DFT results

* hexagonal HfO6Zr5 (P-6, hexagonal), on the lattice of HfTi5O6: DFT-PBEsol mean density of states in a window of roughly ±0.4 eV centred on EF 0.079 states/eV per atom
* TiPdSi2 (Pmc21), +2% biaxial strain in the (010) plane: DFT-PBE mean density of states in a window of roughly ±0.4 eV centred on EF 0.568 states/eV per atom, strain energy 5.535 meV/atom, average of the two in-plane principal stresses (tension taken as positive) 2.835 GPa
* RhCu3Al8 (C2), +2.4% biaxial strain in the (001) plane, other dimensions held: DFT (LDA) mean density of states in a window of roughly ±0.4 eV centred on EF 0.376 states/eV per atom, strain energy 12.95 meV/atom, average of the two in-plane principal stresses (tension taken as positive) 5.740 GPa
* hexagonal Co2Nb (P63/mmc, hexagonal): DFT-PBEsol mean density of states in a window of roughly ±0.4 eV centred on EF 1.465 states/eV per atom, spin polarisation of the electronic states near the Fermi level -6.27 %, largest atomic spin magnetic moment 0.595 μB
* trigonal Cu5PdSn6 (P-3m1, trigonal): DFT-PBEsol mean density of states in a window of roughly ±0.4 eV centred on EF 0.333 states/eV per atom
* monoclinic Ag2CoSn (Pm, monoclinic), spins ferromagnetic: r²SCAN+rVV10 mean density of states in a window of roughly ±0.4 eV centred on EF 0.454 states/eV per atom, spin polarisation of the electronic states near the Fermi level -38.80 %, largest atomic spin magnetic moment 1.714 μB
* Sn5MgSe6 (P4mm): rev-vdW-DF2 mean density of states in a window of roughly ±0.4 eV centred on EF 0.234 states/eV per atom
* hexagonal manganese monoantimonide, spins alternating (0001) planes: MS2 mean density of states in a window of roughly ±0.4 eV centred on EF 0.737 states/eV per atom, largest atomic spin magnetic moment 3.329 μB [expt.: MnSb (P63/mmc): ordered moment = 3.3 μB (powder, for Mn, 293 K, form factor extrapolated to H = 0, neutron diffraction)]
* orthorhombic BiZn (Pbca, orthorhombic), -0.8% biaxial strain in the (001) plane: DFT (LDA) mean density of states in a window of roughly ±0.4 eV centred on EF 0.133 states/eV per atom
* tetragonal C2NbTi (P4/mmm, tetragonal): DFT (r2SCAN) mean density of states in a window of roughly ±0.4 eV centred on EF 0.305 states/eV per atom, relative energy E_rel (reference: R-3m ordering) -0.756 meV/atom
* monoclinic MoSe2Te6W3 (Pm, monoclinic), +1% biaxial strain in the (001) plane, other dimensions held: rVV10 mean density of states in a window of roughly ±0.4 eV centred on EF 0.301 states/eV per atom
* trigonal C7GePb2Si6 (P3m1, trigonal), -3.6% biaxial strain in the (0001) plane, other dimensions held: rVV10 mean density of states in a window of roughly ±0.4 eV centred on EF 0.172 states/eV per atom
* hexagonal Bi3La5 (P63/mcm, hexagonal): revPBE (remark: doubtful) mean density of states in a window of roughly ±0.4 eV centred on EF 1.084 states/eV per atom
* trigonal Nb2S8SnZr (P3m1, trigonal), +1.6% biaxial strain in the (0001) plane, other dimensions held: GFN1-xTB (tight binding) (remark: doubtful: it relaxed to a cell whose proportions differ from the given one's by over 8%) mean density of states in a window of roughly ±0.4 eV centred on EF 0.754 states/eV per atom, strain energy 4.030 meV/atom, average of the two in-plane principal stresses (tension taken as positive) 1.894 GPa
* trigonal CoFe5Te6 (P-3m1, trigonal): DFT-PBEsol mean density of states in a window of roughly ±0.4 eV centred on EF 1.040 states/eV per atom, spin polarisation of the electronic states near the Fermi level -35.92 %, largest atomic spin magnetic moment 1.902 μB
* Hf3Al3C5 (P63/mmc), -0.5% biaxial strain in the (0001) plane: DFT (r2SCAN) mean density of states in a window of roughly ±0.4 eV centred on EF 0.075 states/eV per atom
* monoclinic Hf3N8Ti5 (P2/m, monoclinic), +1% biaxial strain in the (001) plane: DFT-PBEsol mean density of states in a window of roughly ±0.4 eV centred on EF 0.389 states/eV per atom, strain energy 3.076 meV/atom, average of the two in-plane principal stresses (tension taken as positive) 4.997 GPa
* monoclinic Ir3O8Rh (P2/m, monoclinic): DFT-PBE mean density of states in a window of roughly ±0.4 eV centred on EF 0.502 states/eV per atom
* Nb2W2Se7Te (Cm): PBE+D3(BJ) (remark: doubtful) mean density of states in a window of roughly ±0.4 eV centred on EF 0.466 states/eV per atom
* Pt4GeSi3 (Cmc21), -0.5% biaxial strain in the (001) plane: TPSS mean density of states in a window of roughly ±0.4 eV centred on EF 0.254 states/eV per atom
* orthorhombic MoS8Ta2W (Pmm2, orthorhombic), +2.4% uniaxial strain along [100]: PBE+D3(BJ) mean density of states in a window of roughly ±0.4 eV centred on EF 0.410 states/eV per atom, strain energy 6.279 meV/atom, uniaxial stress (+ tensile, − compressive) 4.602 GPa
* monoclinic PdPtSe3Te (Pc, monoclinic), +3% biaxial strain in the (001) plane, other dimensions held: rev-vdW-DF2 mean density of states in a window of roughly ±0.4 eV centred on EF 0.255 states/eV per atom, strain energy 14.08 meV/atom, average of the two in-plane principal stresses (tension taken as positive) 3.103 GPa
* tetragonal Ge2NbO8Zr (P-4m2, tetragonal), at 3 GPa: DFT-PBE (remark: doubtful) mean density of states in a window of roughly ±0.4 eV centred on EF 0.175 states/eV per atom
* tetragonal AgAl9CuIr (P4mm, tetragonal): DFT (r2SCAN) mean density of states in a window of roughly ±0.4 eV centred on EF 0.324 states/eV per atom
* MgZn2-type CaCd2: DFT-PBEsol mean density of states in a window of roughly ±0.4 eV centred on EF 0.487 states/eV per atom, VRH shear modulus G 29.51 GPa, isotropic Young's modulus in the Voigt–Reuss–Hill (VRH) scheme 73.57 GPa, c11 85.84 GPa, c12 28.20 GPa, c13 25.94 GPa
* hexagonal Mo2NbReS8 (P-6m2, hexagonal), +1.6% biaxial strain in the (0001) plane: PBE+D3(BJ) mean density of states in a window of roughly ±0.4 eV centred on EF 0.378 states/eV per atom, spin polarisation of the electronic states near the Fermi level 8.58 %, largest atomic spin magnetic moment 0.402 μB, strain energy 5.773 meV/atom, average of the two in-plane principal stresses (tension taken as positive) 3.607 GPa
* Ag4CTe6O (P-62m): DFT-PBE mean density of states in a window of roughly ±0.4 eV centred on EF 0.492 states/eV per atom
* orthorhombic As4HfZr (Pmn21, orthorhombic), -3% biaxial strain in the (100) plane: DFT (LDA) mean density of states in a window of roughly ±0.4 eV centred on EF 0.178 states/eV per atom, strain energy 26.68 meV/atom, average of the two in-plane principal stresses (tension taken as positive) -7.889 GPa
* Ti3AlSi2 (P63/mmc): DFT (r2SCAN) mean density of states in a window of roughly ±0.4 eV centred on EF 0.515 states/eV per atom
* tetragonal AgBr8SbSn2 (P4mm, tetragonal): DFT (LDA) (remark: doubtful) mean density of states in a window of roughly ±0.4 eV centred on EF 0.186 states/eV per atom
* Ti2HfCN2 (P3m1): revPBE mean density of states in a window of roughly ±0.4 eV centred on EF 0.341 states/eV per atom
* rhombohedral CrMo2N3 (R-3c, rhombohedral): DFT-PBEsol mean density of states in a window of roughly ±0.4 eV centred on EF 0.634 states/eV per atom, relative energy E_rel (reference: R-3 ordering) 13.21 meV/atom